Computed values

Within HSE12s, delafossite PdCoO2 is found to have a density of states N(E) averaged over approximately EF ± 0.2 eV of 0.071 states/eV per atom.
tetragonal Tl2BaPtO4 in I-4m2, #119 was studied in HSE03, where its density of states N(E) averaged over approximately EF ± 0.2 eV equals 0.210 states/eV per atom.
Within MS-PBEl, cubic ordered Mg0.5Zn0.5Sc in Fm-3m, #225 is found to have a density of states N(E) averaged over approximately EF ± 0.2 eV of 0.944 states/eV per atom and an average vF of 2.744 10⁵ m/s.
Cr3Si-type Mo3Si was studied in PBEsol+SOC, where its density of states N(E) averaged over approximately EF ± 0.2 eV equals 0.490 states/eV per atom.
Cu (+1.5% (110) biaxial strain, out-of-plane dimension fixed) was studied in HSE12, where its density of states N(E) averaged over approximately EF ± 0.2 eV equals 0.212 states/eV per atom and its average vF equals 15.50 10⁵ m/s.
Within r2SCAN, trigonal AuGeBi in P3m1, #156 is found to have a density of states N(E) averaged over approximately EF ± 0.2 eV of 0.432 states/eV per atom and an average vF of 10.36 10⁵ m/s.
orthorhombic Rb2InBi in Cmcm, #63 (keeping the Rb2AuBi lattice) was studied in SG4, where its density of states N(E) averaged over approximately EF ± 0.2 eV equals 0.952 states/eV per atom.
Within LDA, cubic Ca4Pt in Pm-3m, #221 is found to have a density of states N(E) averaged over approximately EF ± 0.2 eV of 0.654 states/eV per atom.